Calculated properties

r2SCAN+rVV10 gives glassy Si0.798N0.202:H (16 at.% H, mass density 2.361 g cm⁻³) (remark: a learned potential made the glass; this method failed its lab check; its conductivities tend to be low) an AF thermal conductivity at 100 K of 0.394 W/(m K), an AF thermal conductivity at 150 K of 0.531 W/(m K), an AF thermal conductivity at 200 K of 0.613 W/(m K), an AF thermal conductivity at 250 K of 0.664 W/(m K), an AF thermal conductivity at 400 K of 0.737 W/(m K) and an AF thermal conductivity at 500 K of 0.757 W/(m K). r2SCAN+rVV10 predicts that glassy TaHfGeOx (Ta:Hf:Ge = 41:33:26) (remark: a learned potential made the glass; this method failed its lab check; its conductivities tend to be low) has an AF thermal conductivity at 600 K of 0.767 W/(m K). r2SCAN+rVV10 gives glassy La-Al-O-N (cation ratio La:Al = 52:48, N/(N+O) = 0.29) (remark: a learned potential made the glass; this method failed its lab check; its conductivities tend to be low) an AF thermal conductivity at 100 K of 0.373 W/(m K), an AF thermal conductivity at 150 K of 0.519 W/(m K), an AF thermal conductivity at 200 K of 0.624 W/(m K), an AF thermal conductivity at 250 K of 0.698 W/(m K), an AF thermal conductivity at 400 K of 0.815 W/(m K) and an AF thermal conductivity at 500 K of 0.851 W/(m K). r2SCAN+rVV10 gives glassy HfMgTiSiOx (Hf:Mg:Ti:Si = 60:23:12:5) (remark: a learned potential made the glass; this method failed its lab check; its conductivities tend to be low) an AF thermal conductivity at 600 K of 1.01 W/(m K). r2SCAN+rVV10 predicts that glassy Ge–Sb–Se (44 at.% Ge, 19 at.% Sb and 37 at.% Se) (remark: a learned potential made the glass; this method failed its lab check; its conductivities tend to be low) has an AF thermal conductivity at 100 K of 0.175 W/(m K), an AF thermal conductivity at 150 K of 0.186 W/(m K), an AF thermal conductivity at 200 K of 0.191 W/(m K), an AF thermal conductivity at 250 K of 0.193 W/(m K), an AF thermal conductivity at 400 K of 0.196 W/(m K) and an AF thermal conductivity at 500 K of 0.197 W/(m K). r2SCAN+rVV10 predicts that amorphous Sb53Ge14Se33 (remark: a learned potential made the glass; this method failed its lab check; its conductivities tend to be low) has an AF thermal conductivity at 100 K of 0.147 W/(m K), an AF thermal conductivity at 150 K of 0.153 W/(m K), an AF thermal conductivity at 200 K of 0.156 W/(m K), an AF thermal conductivity at 250 K of 0.157 W/(m K), an AF thermal conductivity at 400 K of 0.159 W/(m K) and an AF thermal conductivity at 500 K of 0.159 W/(m K). r2SCAN+rVV10 predicts that glassy SiN (atomic ratio Si:N = 48:52, mass density 2.982 g cm⁻³) (remark: a learned potential made the glass; this method failed its lab check; its conductivities tend to be low) has an AF thermal conductivity at 100 K of 0.505 W/(m K), an AF thermal conductivity at 150 K of 0.813 W/(m K), an AF thermal conductivity at 200 K of 1.05 W/(m K), an AF thermal conductivity at 250 K of 1.22 W/(m K), an AF thermal conductivity at 400 K of 1.51 W/(m K) and an AF thermal conductivity at 500 K of 1.61 W/(m K). r2SCAN+rVV10 predicts that glassy SiC (atomic ratio Si:C = 18:82, mass density 2.931 g cm⁻³) (remark: a learned potential made the glass; this method failed its lab check; its conductivities tend to be low) has an AF thermal conductivity at 600 K of 1.98 W/(m K). r2SCAN+rVV10 predicts that glassy TaNbHfOx (Ta:Nb:Hf = 78:12:10) (remark: a learned potential made the glass; this method failed its lab check; its conductivities tend to be low) has an AF thermal conductivity at 600 K of 0.795 W/(m K). r2SCAN+rVV10 gives amorphous Ta35Te65 oxide (remark: a learned potential made the glass; this method failed its lab check; its conductivities tend to be low) an AF thermal conductivity at 600 K of 0.655 W/(m K). r2SCAN+rVV10 predicts that glassy SnSiInOx (Sn:Si:In = 55:28:17) (remark: a learned potential made the glass; this method failed its lab check; its conductivities tend to be low) has an AF thermal conductivity at 100 K of 0.378 W/(m K), an AF thermal conductivity at 150 K of 0.495 W/(m K), an AF thermal conductivity at 200 K of 0.573 W/(m K), an AF thermal conductivity at 250 K of 0.628 W/(m K), an AF thermal conductivity at 400 K of 0.715 W/(m K) and an AF thermal conductivity at 500 K of 0.743 W/(m K). r2SCAN+rVV10 gives glassy TiTaOx (Ti:Ta = 88:12) (remark: a learned potential made the glass; this method failed its lab check; its conductivities tend to be low) an AF thermal conductivity at 600 K of 1.30 W/(m K). r2SCAN+rVV10 gives glassy In-Zn-O (cation ratio In:Zn = 76:24) (remark: a learned potential made the glass; this method failed its lab check; its conductivities tend to be low) an AF thermal conductivity at 100 K of 0.458 W/(m K), an AF thermal conductivity at 150 K of 0.598 W/(m K), an AF thermal conductivity at 200 K of 0.693 W/(m K), an AF thermal conductivity at 250 K of 0.757 W/(m K), an AF thermal conductivity at 400 K of 0.851 W/(m K) and an AF thermal conductivity at 500 K of 0.878 W/(m K). r2SCAN+rVV10 predicts that amorphous C at 3.079 g/cm³ (remark: a learned potential made the glass; this method failed its lab check; its conductivities tend to be low) has an AF thermal conductivity at 600 K of 3.62 W/(m K). r2SCAN+rVV10 predicts that amorphous B37H32C31 at 2.208 g/cm³ (remark: a learned potential made the glass; the glass is under strong stress; this method failed its lab check; its conductivities tend to be low) has an AF thermal conductivity at 600 K of 1.91 W/(m K). r2SCAN+rVV10 predicts that glassy SrTiO (atomic ratio Sr:Ti:O = 20:20:60) (remark: a learned potential made the glass; this method failed its lab check; its conductivities tend to be low) has an AF thermal conductivity at 100 K of 0.410 W/(m K), an AF thermal conductivity at 150 K of 0.530 W/(m K), an AF thermal conductivity at 200 K of 0.611 W/(m K), an AF thermal conductivity at 250 K of 0.668 W/(m K), an AF thermal conductivity at 400 K of 0.762 W/(m K) and an AF thermal conductivity at 500 K of 0.792 W/(m K). r2SCAN+rVV10 gives glassy BCN (atomic ratio B:C:N = 60:10:30, mass density 2.279 g cm⁻³) (remark: a learned potential made the glass; this method failed its lab check; its conductivities tend to be low) an AF thermal conductivity at 100 K of 0.421 W/(m K), an AF thermal conductivity at 150 K of 0.746 W/(m K), an AF thermal conductivity at 200 K of 1.06 W/(m K), an AF thermal conductivity at 250 K of 1.34 W/(m K), an AF thermal conductivity at 400 K of 1.90 W/(m K) and an AF thermal conductivity at 500 K of 2.12 W/(m K). r2SCAN+rVV10 predicts that glassy HfNbOx (Hf:Nb = 77:23) (remark: a learned potential made the glass; this method failed its lab check; its conductivities tend to be low) has an AF thermal conductivity at 600 K of 0.974 W/(m K). r2SCAN+rVV10 predicts that glassy Si-Al-O-N (cation ratio Si:Al = 66:34, N/(N+O) = 0.6) (remark: a learned potential made the glass; this method failed its lab check; its conductivities tend to be low) has an AF thermal conductivity at 600 K of 1.65 W/(m K). r2SCAN+rVV10 predicts that glassy SiSrLaOx (Si:Sr:La = 71:19:10) (remark: a learned potential made the glass; this method failed its lab check; its conductivities tend to be low) has an AF thermal conductivity at 100 K of 0.356 W/(m K), an AF thermal conductivity at 150 K of 0.470 W/(m K), an AF thermal conductivity at 200 K of 0.549 W/(m K), an AF thermal conductivity at 250 K of 0.608 W/(m K), an AF thermal conductivity at 400 K of 0.715 W/(m K) and an AF thermal conductivity at 500 K of 0.755 W/(m K). r2SCAN+rVV10 gives amorphous In47Zn27W16Ga10 oxide (remark: a learned potential made the glass; this method failed its lab check; its conductivities tend to be low) an AF thermal conductivity at 600 K of 0.793 W/(m K). r2SCAN+rVV10 gives glassy Hf-Al-Sc-O-N (cation ratio Hf:Al:Sc = 60:25:15, N/(N+O) = 0.5) (remark: a learned potential made the glass; this method failed its lab check; its conductivities tend to be low) an AF thermal conductivity at 600 K of 0.958 W/(m K). r2SCAN+rVV10 predicts that glassy ZnGeWOx (Zn:Ge:W = 56:30:14) (remark: a learned potential made the glass; this method failed its lab check; its conductivities tend to be low) has an AF thermal conductivity at 600 K of 0.711 W/(m K). r2SCAN+rVV10 predicts that glassy InSnAlOx (In:Sn:Al = 41:36:23) (remark: a learned potential made the glass; this method failed its lab check; its conductivities tend to be low) has an AF thermal conductivity at 100 K of 0.419 W/(m K), an AF thermal conductivity at 150 K of 0.563 W/(m K), an AF thermal conductivity at 200 K of 0.666 W/(m K), an AF thermal conductivity at 250 K of 0.738 W/(m K), an AF thermal conductivity at 400 K of 0.854 W/(m K) and an AF thermal conductivity at 500 K of 0.889 W/(m K).